Computed values

- amorphous Ga-Zn mixed oxide with a molar Ga-to-Zn ratio of 1:1, O atom (neighbours Ga at 1.82 Å (which has 4 O), Ga at 1.93 Å (5 O), Zn at 2.01 Å (4 O); 1.91 Å from the defect) at an O vacancy (charge +2; the missing O was bonded to 2 Ga and 1 Zn; nearest metals Zn at 2.1 Å, Ga at 2.1 Å, Ga at 2.5 Å, Ga at 3.1 Å and Ga at 3.7 Å): r²SCAN ΔSCF (remark: not checked against measurements; a learned potential made the glass; includes a lasting rearrangement of the glass; without the cell's charged background, about 0.2 eV higher per unit of positive charge) O 1s core-level binding energy shift relative to the O average in the defect-free film 0.26 eV
- ZnO(0001) (wurtzite, hydroxylated, 5.6 bridging OH/nm²), O atom (in C3H9O3Sn; bonded to C and Sn, and to Zn of the surface) of the adsorbed product of the step O-H* + Sn(OMe)4 → O-Sn(OMe)3* + MeOH, at a coverage of 0.92/nm²: r²SCAN ΔSCF on r²SCAN+rVV10 geometries (remark: not checked against measurements; the slab has an unscreened polarization field; the product may have lower forms) core-level O 1s binding-energy shift (relative to O bonded to C and Sn in gaseous Sn(OMe)4) -2.48 eV, initial-state part of the O 1s shift (relative to O bonded to C and Sn in gaseous Sn(OMe)4) -1.24 eV, final-state (screening) part of the O 1s shift (relative to O bonded to C and Sn in gaseous Sn(OMe)4) -1.24 eV
- amorphous In-Ga mixed oxide with a molar In-to-Ga ratio of 3:1, O atom (neighbours Ga at 1.96 Å (which has 4 O), In at 2.07 Å (5 O), In at 2.08 Å (5 O); 3.62 Å from the defect) at interstitial H (charge -1; as H on metal; nearest metals Ga at 1.7 Å, In at 2.3 Å, Ga at 2.9 Å, Ga at 3.2 Å and In at 3.3 Å): LAK ΔSCF on r²SCAN geometries (remark: not checked against measurements; a learned potential made the glass; usually not the lowest form at this charge; without the cell's charged background, about 0.2 eV higher per unit of positive charge) O 1s core-level binding energy shift relative to the O average in the defect-free film -0.60 eV
- amorphous Ga-Zn oxide (Ga:Zn = 1:5), O atom (of a hydroxyl; neighbours Zn at 1.95 Å (which has 4 O), Zn at 2.03 Å (4 O); H at 0.967 Å; 0.97 Å from the defect) at interstitial H (charge -1; as a hydroxyl; nearest metals Zn at 2.5 Å, Zn at 2.5 Å, Zn at 3.3 Å, Zn at 3.4 Å and Zn at 3.6 Å): r²SCAN ΔSCF (remark: a learned potential made the glass; it may ionize in a larger cell; metals trap two of the electrons, and in HSE06 such forms are almost never as stable as charge +1; without the cell's charged background, about 0.2 eV higher per unit of positive charge) O 1s core-level binding energy shift relative to the O average in the defect-free film 0.66 eV
- a-In–Ga–Zn–O with cation ratio In:Ga:Zn = 1:3:6, O atom (neighbours Zn at 1.93 Å (which has 4 O), Zn at 1.95 Å (4 O), Zn at 1.98 Å (3 O), Zn at 2.17 Å (5 O); 3.12 Å from the defect) at interstitial H (charge -1; as H on metal; nearest metals Zn at 1.6 Å, In at 2.2 Å, Zn at 2.6 Å, Ga at 2.7 Å and Ga at 3.1 Å): r²SCAN ΔSCF (remark: not checked against measurements; a learned potential made the glass; usually not the lowest form at this charge; includes a lasting rearrangement of the glass; without the cell's charged background, about 0.2 eV higher per unit of positive charge) O 1s core-level binding energy shift relative to the O average in the defect-free film -0.14 eV
- AlN(0001), with three F for every four top Al atoms, O atom (bonded to Mo, and to Al of the surface; one of 2 alike) of intact adsorbed MoO2Cl2, coverage 1.00 per nm²: HSE06 ΔSCF on r²SCAN+rVV10 geometries (remark: not checked against measurements; the slab has an unscreened polarization field; a bond of the surface opens) O 1s XPS chemical shift referenced to the O atom bonded to Mo in the free MoO2Cl2 molecule 0.29 eV
- reduced-density amorphous InGaZnO4 (ρ = 5.24 g cm⁻³), O atom (neighbours Zn at 2.01 Å (which has 4 O), In at 2.09 Å (5 O), In at 2.14 Å (6 O), Zn at 2.16 Å (3 O); 2.92 Å from the defect) at an O vacancy with one H 2.8 Å away (charge -1; as H on metal; the missing O was bonded to 2 Ga and 2 Zn; the metals nearest to the vacant site are Ga at 1.5 Å, Ga at 1.6 Å, Zn at 2.5 Å, Zn at 2.8 Å and Ga at 3.6 Å): LAK ΔSCF on r²SCAN geometries (remark: not checked against measurements; a learned potential made the glass; metals trap two of the electrons, and in HSE06 such forms are almost never as stable as charge +1; without the cell's charged background, about 0.2 eV higher per unit of positive charge) O 1s core-level binding energy shift relative to the O average in the defect-free film -0.52 eV
- hydroxylated (111) surface of bixbyite-type Y2O3 with a bridging OH coverage of 3.1 nm⁻², O atom (in C5H7O2; bonded to C, and to 2 Y of the surface) of reacted acetylacetone (enol) (split into C5H7O2 (on Y) and H (on O)), at a coverage of 0.52/nm²: PBEsol ΔSCF on r²SCAN+rVV10 geometries (remark: not checked against measurements; other products may be lower) O 1s binding energy shift relative to O bonded to C in gas-phase acetylacetone -1.52 eV